Calculated properties

We ran r²SCAN on the 189Os Mössbauer spectrum of Sr3Os2O9 [R-3m] and found that its quadrupole coupling (Os) is 0.35 mm/s. When the 189Os Mössbauer resonance in monoclinic CuOsBr6 [C2/m] is calculated with r²SCAN+rVV10, the quadrupole coupling (Os) is 11.93 mm/s, the field gradient Vzz (Os) is 16.7 ×10²¹ V/m² and the field gradient's asymmetry (Os) is 0.16. When the 189Os Mössbauer resonance in orthorhombic EuOsRhB2 [F222] is calculated with r²SCAN, the quadrupole coupling (Os) is 24.43 mm/s, the field gradient Vzz (Os) is 34.3 ×10²¹ V/m² and the field gradient's asymmetry (Os) is 0.15. We ran r²SCAN on the 189Os Mössbauer spectrum of Li4CrOsO6 [C2] and found that its quadrupole coupling (Os) is -1.40 mm/s, its field gradient Vzz (Os) is -1.96 ×10²¹ V/m² and its field gradient's asymmetry (Os) is 0.51. When the 189Os Mössbauer resonance in orthorhombic LuOsH5 [Cmcm] is calculated with r²SCAN, the quadrupole coupling (Os) is 25.52 mm/s, the field gradient Vzz (Os) is 35.8 ×10²¹ V/m² and the field gradient's asymmetry (Os) is 0.03. We ran r²SCAN on the 189Os Mössbauer resonance in hexagonal LiBa3Os2O9 [P63/mmc] and found that its quadrupole coupling (Os) is -3.28 mm/s, its field gradient Vzz (Os) is -4.60 ×10²¹ V/m² and its field gradient's asymmetry (Os) is 0.00. When the 121Sb Mössbauer spectrum of Ti6ZnSb [Pm-3] is calculated with r²SCAN, the quadrupole coupling (Sb) is 0.23 mm/s, the field gradient Vzz (Sb) is -0.53 ×10²¹ V/m² and the field gradient's asymmetry (Sb) is 0.80. When the 189Os Mössbauer resonance in orthorhombic osmium tetrabromide [Pbca] is calculated with r²SCAN+rVV10, the quadrupole coupling (Os) is 18.60 mm/s, the field gradient Vzz (Os) is 26.1 ×10²¹ V/m² and the field gradient's asymmetry (Os) is 0.44. We ran r²SCAN on the 189Os Mössbauer resonance in rhombohedral RbBa2Os3O12 [R-3m] and found that its quadrupole coupling (Os) is -12.53 mm/s, its field gradient Vzz (Os) is -17.6 ×10²¹ V/m² and its field gradient's asymmetry (Os) is 0.03. We ran r²SCAN+rVV10 on the 189Os Mössbauer resonance in orthorhombic osmium oxide pentafluoride [Pnma] and found that its quadrupole coupling (Os) is -2.82 mm/s, its field gradient Vzz (Os) is -3.96 ×10²¹ V/m² and its field gradient's asymmetry (Os) is 0.07. We ran r²SCAN on the 189Os Mössbauer resonance in orthorhombic ScOsH5 [Cmcm] and found that its quadrupole coupling (Os) is 21.63 mm/s, its field gradient Vzz (Os) is 30.4 ×10²¹ V/m² and its field gradient's asymmetry (Os) is 0.05. When the 189Os Mössbauer spectrum of OsO4 [I-42m] is calculated with r²SCAN+rVV10, the quadrupole coupling (Os) is 1.02 mm/s, the field gradient Vzz (Os) is 1.44 ×10²¹ V/m² and the field gradient's asymmetry (Os) is 0.00. We ran r²SCAN on the 121Sb Mössbauer resonance in monoclinic Y4NiSb [P21/m] and found that its quadrupole coupling (Sb) is 4.41 mm/s, its field gradient Vzz (Sb) is -10.1 ×10²¹ V/m² and its field gradient's asymmetry (Sb) is 0.04. When the 189Os Mössbauer resonance in monoclinic Sc4OsCl4 [C2/c] is calculated with r²SCAN, the quadrupole coupling (Os) is 10.01 mm/s, the field gradient Vzz (Os) is 14.1 ×10²¹ V/m² and the field gradient's asymmetry (Os) is 0.03. When the 99Ru Mössbauer spectrum of Ca2LaRu [Pnma] is calculated with r²SCAN, the quadrupole coupling (Ru) is 0.58 mm/s, the field gradient Vzz (Ru) is 7.49 ×10²¹ V/m² and the field gradient's asymmetry (Ru) is 0.81. When the 189Os Mössbauer resonance in double perovskite Ba2LuOsO6 is calculated with r²SCAN, the quadrupole coupling (Os) is -0.12 mm/s, the field gradient Vzz (Os) is -0.17 ×10²¹ V/m² and the field gradient's asymmetry (Os) is 0.00. We ran r²SCAN on the 189Os Mössbauer spectrum of SrScOsO6 [P312] and found that its quadrupole coupling (Os) is 10.72 mm/s, its field gradient Vzz (Os) is 15.1 ×10²¹ V/m² and its field gradient's asymmetry (Os) is 0.07. We ran r²SCAN on the 189Os Mössbauer resonance in orthorhombic Gd3OsO7 [Amm2] and found that its quadrupole coupling (Os) is 8.33 mm/s, its field gradient Vzz (Os) is 11.7 ×10²¹ V/m² and its field gradient's asymmetry (Os) is 0.59. When the 189Os Mössbauer spectrum of Y5Os4Ge10 [P4/mbm] is calculated with r²SCAN, the quadrupole coupling (Os) is -6.64 mm/s, the field gradient Vzz (Os) is -9.32 ×10²¹ V/m² and the field gradient's asymmetry (Os) is 0.85. We ran r²SCAN on the 189Os Mössbauer spectrum of Li4RhOsO6 [C2] and found that its quadrupole coupling (Os) is -1.81 mm/s, its field gradient Vzz (Os) is -2.54 ×10²¹ V/m² and its field gradient's asymmetry (Os) is 0.14. We ran r²SCAN on the 189Os Mössbauer spectrum of NaOs2F11 [I4/mcm] and found that its quadrupole coupling (Os) is 19.24 mm/s, its field gradient Vzz (Os) is 27.0 ×10²¹ V/m² and its field gradient's asymmetry (Os) is 0.01. We ran r²SCAN on the 189Os Mössbauer resonance in monoclinic NaNd2OsO6 [P21/c] and found that its quadrupole coupling (Os) is 2.96 mm/s, its field gradient Vzz (Os) is 4.15 ×10²¹ V/m² and its field gradient's asymmetry (Os) is 0.19. We ran r²SCAN on the 189Os Mössbauer resonance in 3C-BaOsO3 and found that its quadrupole coupling (Os) is -1.45 mm/s. When the 189Os Mössbauer resonance in orthorhombic CsSr2OsO5 [Immm] is calculated with r²SCAN, the quadrupole coupling (Os) is 16.20 mm/s, the field gradient Vzz (Os) is 22.7 ×10²¹ V/m² and the field gradient's asymmetry (Os) is 0.45. We ran r²SCAN on the 189Os Mössbauer spectrum of AcNiOsO6 [P312] and found that its quadrupole coupling (Os) is -21.28 mm/s, its field gradient Vzz (Os) is -29.9 ×10²¹ V/m² and its field gradient's asymmetry (Os) is 0.00. When the 189Os Mössbauer spectrum of LiMg4Os2H13 [P63/mmc] is calculated with r²SCAN, the quadrupole coupling (Os) is 0.06 mm/s, the field gradient Vzz (Os) is 0.085 ×10²¹ V/m² and the field gradient's asymmetry (Os) is 0.00. We ran r²SCAN on the 189Os Mössbauer resonance in trigonal CoAlOsO6 [P-31c] and found that its quadrupole coupling (Os) is 10.15 mm/s, its field gradient Vzz (Os) is 14.3 ×10²¹ V/m² and its field gradient's asymmetry (Os) is 0.00. We ran r²SCAN on the 189Os Mössbauer spectrum of Na3Ca3OsO8 [R-3m] and found that its quadrupole coupling (Os) is -19.42 mm/s, its field gradient Vzz (Os) is -27.3 ×10²¹ V/m² and its field gradient's asymmetry (Os) is 0.00. We ran r²SCAN on the 189Os Mössbauer spectrum of Ba2SrOsO6 [I4/m] and found that its quadrupole coupling (Os) is -12.25 mm/s, its field gradient Vzz (Os) is -17.2 ×10²¹ V/m² and its field gradient's asymmetry (Os) is 0.00. When the 99Ru Mössbauer spectrum of La8RuAg2C [P-1] is calculated with r²SCAN, the quadrupole coupling (Ru) is -0.29 mm/s, the field gradient Vzz (Ru) is -3.75 ×10²¹ V/m² and the field gradient's asymmetry (Ru) is 0.56. We ran r²SCAN on the 189Os Mössbauer spectrum of Rb2OsF8 [Imm2] and found that its quadrupole coupling (Os) is -52.50 mm/s, its field gradient Vzz (Os) is -73.7 ×10²¹ V/m² and its field gradient's asymmetry (Os) is 0.02. When the 189Os Mössbauer resonance in trigonal RaNiOsO6 [P312] is calculated with r²SCAN, the quadrupole coupling (Os) is -2.57 mm/s, the field gradient Vzz (Os) is -3.61 ×10²¹ V/m² and the field gradient's asymmetry (Os) is 0.05.